Computed values

Mg₂GaSbN₄ [#31], Hg_Ga, site fraction 1/4 by r2SCAN+rVV10 -> substitution energy 5.01 eV
La2Te5 [P21/m] by rVV10 (remark: doubtful: it relaxed to a cell whose proportions differ from the given one's by over 8%) -> density of states within about 0.4 eV of the Fermi level 0.257 states/eV per atom
UFe5Si3 [P4/mmm], neutral Fe vacancy (14-fold site), 36-atom cell, from the pure elements by DFT-PBEsol (remark: doubtful) -> formation energy 1.83 eV
TiNbSi₄ [#12] by DFT-r2SCAN -> shortest distance between two atoms 2.350 Å
RhCo2 [Fd-3m], Ir substituting for Rh, 1 in 8 by DFT-r2SCAN -> density of states within about 0.4 eV of the Fermi level 0.780 states/eV per atom, spin polarisation near the Fermi level -69.45 %, net spin moment of the cell 38.12 μB, largest spin moment on one atom 2.087 μB
PtPd₃Bi₈ [#148], (0001)-oriented surface, 3.9 Å thick by r2SCAN+SOC (remark: doubtful: it includes the strain energy of another functional's geometry) -> surface energy 0.34 J/m2
BaMgBi₂ [#129] by DFT-PBEsol -> lattice constant a 4.658 Å, lattice constant c 12.24 Å, density 7.250 g/cm³, mean distance to the nearest neighbour 3.211 Å, shortest distance between two atoms 2.967 Å
LaPdSi [#198], Sr_La, site fraction 1/8 by DFT-r2SCAN -> lattice constant a 6.472 Å, mean distance from the doped site to its 20 nearest neighbours 3.638 Å, change in volume per atom 0.116 %
TaNbN₂ [#164] by DFT-r2SCAN -> density of states within about 0.4 eV of the Fermi level 0.268 states/eV per atom
ScCoCuIn [#216], (110)-oriented surface, 4.4 Å thick by DFT-HSE06 -> density of states within about 0.2 eV of the Fermi level 0.323 states/eV per atom, spin polarisation near the Fermi level 36.11 %, largest spin moment on one atom 1.764 μB
Sc₃GaAl₂P₆ [#21] by DFT-HSE06 (remark: doubtful: the cell and its end members may not have kept one structure) -> energy of mixing from Ga2AlP3 and Sc2AlP3 in the C222 structure 35.16 meV/atom
NpSbSe [#129], Va_Sb⁰, 24-site supercell by HISS -> net spin moment of the cell 30.09 μB, largest spin moment on one atom 3.705 μB
Sr₄CaO₅ [#87] by DFT-r2SCAN -> formation energy -3.01 eV/atom
Be₃ZnO₄ [#121], (100)-oriented surface, 4.0 Å thick by DFT-PBEsol -> ionization potential 6.84 eV
Cu3AsS2Se2 [Fmm2], Ge substituting for As, 1 in 4 by DFT-r2SCAN -> density of states within about 0.4 eV of the Fermi level 0.344 states/eV per atom
CoPd₃Si₄ [#6], As_Si (site 4 of 4), site fraction 1/16 by PET-OMat-S (machine-learned potential) -> substitution energy 0.65 eV